Simulation summary

ωB97X-D3(BJ) gives the transition state of the gas-phase ligand exchange NiCp2 + AlCl3 → NiCpCl + AlCpCl2 (triplet pathway, step 1 of 2) a Al-C distance (bond that the reaction forms) of 2.12 Å and a Al-C Mayer bond order (bond that the reaction forms) of 0.68.

r²SCAN+rVV10 gives a slab model of the monoclinic HfO₂ (010) surface (P21/c, free-standing, 6 cation layers) (2 O per face in a 26 Å² surface unit cell, each replaced with 2 F) (remark: not checked against measurements) a mean bond length of F bound to 1 cation (at the surface) of 1.89 Å, a mean Bader charge of F bound to 1 cation (at the surface) of -0.66 e, a mean bond length of F bound to 2 cations (at the surface) of 2.09 Å, a mean Bader charge of F bound to 2 cations (at the surface) of -0.72 e, a mean bond length of O bound to 3 cations (at the surface) of 2.08 Å and a mean Bader charge of O bound to 3 cations (at the surface) of -1.30 e.

RPBE on rescaled rev-vdW-DF2 geometries predicts that substitutional Br at a lattice site 2.3 Å below the stepped Ru(101̄5) surface (remark: the same calculation in rev-vdW-DF2 missed its lab check on pure metals; metastable, as the impurity lies over 1 eV lower away from the site) has a substitution energy (Br taken from gaseous HBr minus ½ H2, Ru returned to solid Ru) of 4.45 eV and a segregation energy (from the like site 3.9 Å deep, negative if this site is favored) of -0.22 eV.

HSE06 on r²SCAN geometries predicts that an O atom (neighbours In at 2.06 Å (which has 4 O), In at 2.09 Å (6 O), Zn at 2.14 Å (5 O); 3.47 Å from the defect) at an O vacancy holding one H (charge 0; as H on metal; the missing O was bonded to 1 In, 1 Ga and 1 Zn; nearest metals Zn at 1.7 Å, In at 2.1 Å, Ga at 2.5 Å, Zn at 3.2 Å and Zn at 3.5 Å) in amorphous InGaZnO₄ cooled from the melt at 270 K/ps (remark: not checked against measurements; a learned potential made the glass; this form is never the stable one in HSE06) has an isotropic ¹⁷O hyperfine coupling of -66.0 MHz, a principal ¹⁷O hyperfine value (smallest in size) of -43.0 MHz, a principal ¹⁷O hyperfine value (middle in size) of -44.0 MHz and a principal ¹⁷O hyperfine value (largest in size) of -112 MHz.